Computed values

formula & symmetry & functional & hyperbolic window width [eV] & mean interband ε″ (800–2500 nm) \\
\hline
Sc2PtZn & P4/mmm, No. 123 & r2SCAN & 0.00 & 27 \\